Calculated properties

YSi2TaO8 (space group No. 119)
functional: MACE-MPA-0 (machine-learned potential)
G_VRH: 85.97 GPa
E_VRH: 224.8 GPa
single-crystal elastic constant C11: 352.9 GPa
single-crystal elastic constant C12: 68.89 GPa
single-crystal elastic constant C13: 122.8 GPa
single-crystal elastic constant C33: 438.3 GPa

Hg2ZnSTe2 (space group No. 44)
functional: GGA-PBEsol
remark: doubtful
G_VRH: 15.94 GPa
E_VRH: 43.21 GPa
Poisson's ratio (Voigt–Reuss–Hill average): 0.356
polycrystalline P-wave velocity: 3.146 km s⁻¹
isotropic aggregate V_S: 1.489 km s⁻¹
Debye temperature derived from elastic moduli: 162.3 K

Na2Ta2S5O (space group No. 139)
functional: SevenNet-l3i5 (machine-learned potential)
G_VRH: 34.79 GPa
E_VRH: 93.50 GPa
highest Γ-point phonon frequency of the simulation cell: 744.2 cm⁻¹

Pt9GaSn2 (space group No. 164)
functional: PET-OMat-S (machine-learned potential)
G_VRH: 55.94 GPa
E_VRH: 153.3 GPa
highest Γ-point phonon frequency of the simulation cell: 177.1 cm⁻¹
mixing energy relative to Pt3Ga and Pt3Sn in the Pm-3m structure: -0.566 meV atom⁻¹
Poisson's ratio (Voigt–Reuss–Hill average): 0.370
polycrystalline P-wave velocity: 3.929 km s⁻¹

Ni2GaBi (space group Pmc21)
functional: SevenNet-l3i5 (machine-learned potential)
G_VRH: 23.17 GPa
E_VRH: 63.81 GPa

MgZnSn2O6 (space group R3)
functional: rigid-ion Morse (force field)
G_VRH: 64.38 GPa
E_VRH: 168.9 GPa
highest Γ-point phonon frequency of the simulation cell: 753.3 cm⁻¹
mixing energy relative to ZnSnO3 and MgSnO3 in the R-3 structure: 0.130 meV atom⁻¹

Pb3SSeTe (space group No. 156)
functional: PET-OMAD-S (machine-learned potential)
G_VRH: 23.15 GPa
E_VRH: 59.80 GPa
single-crystal elastic constant C11: 77.46 GPa
single-crystal elastic constant C12: 25.93 GPa
single-crystal elastic constant C13: 40.12 GPa
single-crystal elastic constant C33: 62.64 GPa

Ti3MoSi4 (space group Pm)
functional: PET-OMAD-S (machine-learned potential)
G_VRH: 106.7 GPa
E_VRH: 261.6 GPa
Poisson's ratio (Voigt–Reuss–Hill average): 0.226